With r2SCAN+rVV10 with HSE06 band edges, we obtain for a tantalum disulfide contact to monolayer phosphorene (remark: this method failed a lab check: a barrier's change between two contacts, against spectra) an n-type Schottky barrier height of 1.357 eV and a p-type Schottky barrier height of 0.16 eV. With r2SCAN with HSE06 band edges, we obtain for the Mg3La/silicon(110) interface (remark: this method failed its lab check) an n-type Schottky barrier height of 0.47 eV and a p-type Schottky barrier height of 0.65 eV. Calculations on the Immm V3B4(112)/Cmc21 Ag2GeS3(100) interface with r2SCAN+rVV10 with HSE06 band edges (remark: this method failed a lab check: a barrier's change between two metals on one substrate) yield an n-type Schottky barrier height of 1.05 eV and a p-type Schottky barrier height of 0.57 eV. With r2SCAN+rVV10 with HSE06 band edges, we obtain for Pm-3m BaMoO3(100) on P21/c SrNb2O6(011) (remark: this method failed a lab check: a barrier's change between two metals on one substrate) an n-type Schottky barrier height of 1.19 eV and a p-type Schottky barrier height of 3.32 eV.